Computed values

Within DFT (PBEsol), ordered CdS0.75Se0.25 [P3m1] is found to have a volume of 25.5 Å³/atom.

Within Stillinger-Weber (force field), ordered Cd0.5Zn0.5S0.75Se0.25 [Pmm2] is found to have a shear modulus (Hill average) of 33.14 GPa, a Young's modulus (Hill average) of 85.89 GPa, a Poisson's ratio (Hill average) of 0.296, a longitudinal speed of sound in a polycrystal of 4.878 km/s, a transverse speed of sound in a polycrystal of 2.626 km/s and an elastic Debye temperature of 307.2 K.

Mg3Ti2O7 [Cmc21] (under biaxial strain of +2.4% in the (001) plane) was studied in PET-MAD-S 1.6 (machine-learned potential), where its volume equals 10.4 Å³/atom.

Within BLYP, a 2D sheet of Mn2FeO6 (remark: not the ground state) is found to have a theoretical band gap of 0.00 eV.

Within DFT (PBEsol), Nb2S5 [I4/mmm] is found to have a density of 2.439 g/cm³, a mean distance to the nearest neighbour of 2.314 Å, a lattice constant a of 6.428 Å, a lattice constant c of 11.40 Å and a mean distance from the S site to its 2 nearest neighbours of 2.331 Å.

Within optB86b-vdW, Pb2CdSn3Te6 [P4/mmm] (+1% strain applied along the [110] axis) is found to have a theoretical band gap of 0.00 eV.

Within DFT-LDA, MoSTe [R3m] (+3% biaxial strain in the (0001) plane, other dimensions held) is found to have an energy relative to the unstrained cell of 25.80 meV/atom and a mean in-plane stress, positive in tension of 6.338 GPa.

A 2D sheet of SnZrSe2Te2 (strained +1.2% along both in-plane axes) was studied in DFT (PBE), where its mean distance to the nearest neighbour equals 2.799 Å, its height between the outermost atoms equals 3.713 Å, its shortest distance from Te to its first shell of neighbours equals 2.924 Å and its longest distance from Te to its first shell of neighbours equals 3.039 Å.

Within DFT (PBE), Sr2Tl2NP [Pmmm] (under 0.5 GPa) is found to have a theoretical band gap of 0.00 eV.

FeNiO3 [R-3] was studied in DFT (PBEsol), where its net magnetic moment equals 0.00 μB/atom.

Within rSCAN, ordered Ni2Hf0.5Zr0.5Si2 [Cmmm] is found to have a density of states within about 0.2 eV of the Fermi level of 0.497 states/eV per atom.

wurtzite magnesium selenide (under biaxial strain of +1.5% in the (11-20) plane) was studied in HSE03, where its theoretical smallest direct gap equals 3.369 eV. As measured, unstrained MgSe (zinc blende, F-43m) has a band gap of 4.05 eV (300 K).

ordered Ta0.5Nb2.5Mo3Al2 [C2] (under biaxial strain of +1.2% in the (001) plane) was studied in SevenNet-l3i5 (machine-learned potential), where its energy relative to the unstrained cell equals 5.246 meV/atom and its mean in-plane stress, positive in tension equals 4.188 GPa.

Li4NiPdAs4 [C2/m] (under biaxial strain of -0.5% in the (001) plane) was studied in DFT (PBEsol), where its longest distance from Ni to its first shell of neighbours equals 2.727 Å and its strain normal to the (001) plane equals 0.228 %.

Within DFT (PBEsol), trigonal potassium hexafluorogermanate (-0.5% strain applied along the [0001] axis) is found to have an energy relative to the unstrained cell of 0.142 meV/atom and a uniaxial stress, positive in tension of -0.215 GPa.

Cs2SnAs2 [Ibam] was studied in r2SCAN meta-GGA, where its hole mass (harmonic mean over directions) equals 0.994 m_e.

GdScS3 [Pnma] was studied in PBE+U, where its formation energy equals -2.28 eV/atom.

Within DFT-LDA, scheelite-type NaO4I is found to have a formation energy of -0.77 eV/atom. As measured, it has a formation enthalpy of -0.7416 eV/atom (298.15 K).

Within r2SCAN meta-GGA, ordered Cd0.75Zn0.25Se0.25Te0.75 [R3m] (under 1 GPa) is found to have a volume of 31.3 Å³/atom.

CoIrCuAl [I-4m2] was studied in DFT (PBEsol), where its volume equals 12.4 Å³/atom.

Within DFT (PBE), AgCuAu [I4mm] is found to have a formation energy of -0.01 eV/atom.

Within optB88-vdW, AgCrO2 (silver chromite) [C2/m] (under biaxial strain of -1% in the (100) plane) is found to have a theoretical band gap of 0.82 eV. Experiment gives unstrained AgCrO2 (R-3m) a band gap of 1.68 eV.

Within DFT-LDA, CH [P-3m1] (+4.5% shear strain between [11-20] and [1-100]) is found to have an energy relative to the unstrained cell of 10.34 meV/atom and a shear stress of 12.10 GPa.

Within r2SCAN meta-GGA, BaSnO2 [R3m] is found to have a theoretical smallest direct gap of 2.621 eV.